DFT results

With r²SCAN, we obtain for dyscrasite (Ag$_{3}$Sb) (Pmm2) a hyperbolic window width of 0.00 eV and a mean imaginary dielectric constant ε₂ due to interband transitions at wavelengths of 800 to 2500 nm of 37.
Calculations on CaNi4As3 (P4/mmm) with r²SCAN yield a hyperbolic window width of 0.00 eV and a mean imaginary dielectric constant ε₂ due to interband transitions at wavelengths of 800 to 2500 nm of 26.